neutral Nb atom interacting with a neutral Re atom in vacuum, μ < 0 if Re is δ−, lowest-energy electronic solution found by scalar-relativistic r2SCAN => dipole moment (0.35 Å apart) -0.72 D, dipole moment (0.4 Å apart) -3.84 D, dipole moment (0.45 Å apart) 0.46 D, dipole moment (0.5 Å apart) -1.14 D, dipole moment (0.6 Å apart) -0.28 D, dipole moment (0.7 Å apart) -5.16 D
gaseous NbF5(thf), thf: tetrahydrofuran by PBE0-D3(BJ) => dipole moment 6.08 D, HOMO energy -8.98 eV, computed HOMO-LUMO gap 6.59 eV, zero-point energy 343.6 kJ/mol, standard entropy at 298 K 477 J/(mol K), harmonic wavenumber of the strongest infrared band 674 cm-1
gaseous BCl(OH)2 by PBE0-D3(BJ) => dipole moment 1.00 D, HOMO energy -9.30 eV, computed HOMO-LUMO gap 8.86 eV, zero-point energy 93.7 kJ/mol, standard entropy at 298 K 282 J/(mol K), harmonic wavenumber of the strongest infrared band 1267 cm-1
gaseous VCl3(NMe2) by PBE0-D3(BJ) => dipole moment 4.50 D, HOMO energy -7.41 eV, computed HOMO-LUMO gap 3.83 eV, zero-point energy 226.5 kJ/mol, standard entropy at 298 K 439 J/(mol K), harmonic wavenumber of the strongest infrared band 490 cm-1
gaseous WBr6, name: tungsten hexabromide by ωB97M-V without VV10//ωB97X-D3(BJ) => dipole moment 0.00 D
gaseous Zr(SiCl3)(NMe2)3 by PBE0-D3(BJ) => dipole moment 6.51 D, HOMO energy -6.64 eV, computed HOMO-LUMO gap 5.66 eV, zero-point energy 658.5 kJ/mol, standard entropy at 298 K 656 J/(mol K), harmonic wavenumber of the strongest infrared band 2990 cm-1
gaseous SiH3N(C(CH3)(NCH3))(CH3) by PBE0-D3(BJ) => dipole moment 3.12 D, HOMO energy -6.31 eV, computed HOMO-LUMO gap 5.96 eV, zero-point energy 412.2 kJ/mol, standard entropy at 298 K 409 J/(mol K)
neutral Sc atom interacting with a neutral Mn atom in vacuum, μ < 0 if Mn is δ−, lowest-energy electronic solution found by scalar-relativistic r2SCAN => dipole moment (0.5 Å apart) 2.97 D, dipole moment (0.6 Å apart) -3.90 D, dipole moment (0.7 Å apart) -4.29 D, dipole moment (0.8 Å apart) -0.40 D, dipole moment (0.9 Å apart) 1.13 D, dipole moment (1 Å apart) 0.95 D
an isolated pair of neutral Cr and Kr atoms, lowest electronic state found, positive if the Kr end is positive by scalar-relativistic r2SCAN => dipole moment (0.6 Å apart) 2.73 D, dipole moment (0.7 Å apart) 2.06 D, dipole moment (0.8 Å apart) 0.49 D, dipole moment (0.9 Å apart) 0.48 D, dipole moment (1 Å apart) 0.37 D, dipole moment (1.1 Å apart) -0.19 D
gaseous OsF, name: osmium monofluoride by ωB97M-V without VV10//ωB97X-D3(BJ) => dipole moment 2.86 D
neutral V atom interacting with a neutral Co atom in vacuum, μ < 0 if Co is δ−, lowest-energy electronic solution found by scalar-relativistic r2SCAN => dipole moment (1.1 Å apart) -1.07 D, dipole moment (1.2 Å apart) -1.43 D, dipole moment (1.3 Å apart) -1.59 D, dipole moment (1.4 Å apart) -1.67 D, dipole moment (1.5 Å apart) -1.68 D, dipole moment (1.6 Å apart) -1.69 D
gaseous MoO(CH2SiH2CH2SiH2Cl)Cl3 by ωB97X-D3(BJ) => dipole moment 1.92 D
gaseous Zn(iPr-fmd)2, iPr-fmd: N,N'-diisopropylformamidinato by PBE0-D3(BJ) => dipole moment 0.00 D, HOMO energy -5.64 eV, computed HOMO-LUMO gap 5.45 eV, zero-point energy 1133.2 kJ/mol, standard entropy at 298 K 697 J/(mol K), harmonic wavenumber of the strongest infrared band 1638 cm-1
gaseous RhC12F12H5N5, the monomer of Rh2(C5HF6N2)4(MeCN)2 (C5HF6N2 has SMILES FC(F)(F)c1cc(C(F)(F)F)[n-]n1), from the crystal with space group P-1, 1 formula unit per primitive cell by rev-vdW-DF2 => dipole moment 8.22 D
gaseous IrH(PF3)3 by ωB97X-D3(BJ) => dipole moment 0.33 D
neutral Li atom interacting with a neutral Pb atom in vacuum, μ < 0 if Pb is δ−, lowest-energy electronic solution found by scalar-relativistic r2SCAN => dipole moment (0.125 Å apart) -0.09 D, dipole moment (0.15 Å apart) -0.10 D, dipole moment (0.2 Å apart) -0.19 D, dipole moment (0.25 Å apart) -0.36 D, dipole moment (0.3 Å apart) -0.52 D, dipole moment (0.35 Å apart) -0.56 D
gaseous In(C2H5)Cl2 by ωB97X-D3(BJ) => dipole moment 4.01 D
gaseous InMe2Ph by PBE0-D3(BJ) => dipole moment 0.22 D, HOMO energy -7.05 eV, computed HOMO-LUMO gap 5.83 eV, zero-point energy 421.5 kJ/mol, standard entropy at 298 K 451 J/(mol K), harmonic wavenumber of the strongest infrared band 728 cm-1
gaseous Sn(NMe2)3 by PBE0-D3(BJ) => dipole moment 0.36 D, HOMO energy -5.20 eV, computed HOMO-LUMO gap 2.30 eV, zero-point energy 639.6 kJ/mol, standard entropy at 298 K 522 J/(mol K), harmonic wavenumber of the strongest infrared band 2956 cm-1
gaseous TiCp2F2 by PBE0-D3(BJ) => dipole moment 3.23 D, HOMO energy -6.72 eV, computed HOMO-LUMO gap 5.15 eV, zero-point energy 459.5 kJ/mol, standard entropy at 298 K 439 J/(mol K), harmonic wavenumber of the strongest infrared band 832 cm-1
gaseous SiF2(NH3), name: amminedifluorosilicon by ωB97M-V without VV10//ωB97X-D3(BJ) => dipole moment 5.15 D
gaseous RuCl3 by ωB97X-D3(BJ) => dipole moment 0.70 D
an isolated pair of neutral B and Ni atoms, lowest electronic state found, positive if the Ni end is positive by scalar-relativistic r2SCAN => dipole moment (0.1 Å apart) -0.10 D, dipole moment (0.125 Å apart) 0.06 D, dipole moment (0.15 Å apart) 0.24 D, dipole moment (0.2 Å apart) 0.40 D, dipole moment (0.25 Å apart) 0.25 D, dipole moment (0.3 Å apart) -0.02 D
gaseous Pt(CH2CHCH2)Cl by ωB97X-D3(BJ) => dipole moment 5.45 D